[r²SCAN+SOC] VRh₇ (Fm3̄m), Vac_V[0], 32-atom cell, Rh-rich: defect formation energy = 0.72 eV
[SG4] Pd₅CuIn₂ (Pbam), Nᵢ[0], 32-atom cell, from the pure elements (remark: doubtful: it includes the strain energy of another functional's geometry): defect formation energy = 1.81 eV